When the V₂NbTa₂C₅ (010) surface [Immm] (slab thickness = 4.4 Å) is calculated with PBE, the density of states within about 0.2 eV of the Fermi level is 0.459 states/eV per atom.